DFT results

compound, space group, system, functional, remark, result
wurtzite ZnO, -, "Cu at the Zn position next to a vacant Zn site, charge -1, spin 1, about Cs symmetry, nucleus: Cu with 4 O at 1.82 to 1.93 Å, part of the defect and with the most spin", r2SCAN on HSE06 geometries, "transition-metal guests' couplings missed their lab check; much of the isotropic part may be the PAW potential's error; the orbital term is left out, and may be large", isotropic ⁶³Cu hyperfine coupling a -166 MHz
a-Al2O3 with an OH site density of 7.2 sites/nm², -, "reaction [C6H6N]* + GaMe3 → Me* + [C6H6N]GaMe2 (GaMe3 = trimethylgallium) at a full inhibitor layer of aniline (bound by aniline + OH* → C6H6N* + H2O; 4.5 per nm²), less one molecule per cell,, 1.11 nm² cell", r2SCAN+rVV10, an unconfirmed saddle; one patch of a glass that a learned potential made; the slab has a lower form, reacting Ga-N distance at the transition state 2.08 Å; reacting C-Al distance at the transition state 2.20 Å; reacting Ga-C distance at the transition state 2.20 Å; reacting N-Al distance at the transition state 1.88 Å
amorphous In-Ga-Zn oxide (In:Ga:Zn = 1:3:2), -, "O vacancy (charge +1; the missing O was bonded to 1 In and 2 Ga; nearest metals Ga at 1.8 Å, Ga at 1.8 Å, In at 2.5 Å, Ga at 3.0 Å and Zn at 3.2 Å)", HSE06, not checked against measurements; a learned potential made the glass, energy relative to the mean of the two neighbouring charge states (positive if this form is never stable) 1.01 eV
hexagonal La2O3, #164, "Zn at the La position, net spin 0 μB at charge -1 and 1 μB at charge -2", DD-r2SCAN, "one charge is never the lowest (negative U); one vibration describes it poorly; from an extrapolated curve; such barriers missed their lab check, and real ones can be far lower", classical capture barrier from the configuration-coordinate curves (electron capture at charge -1) 0.14 eV; Marcus capture barrier (electron capture at charge -1) 0.13 eV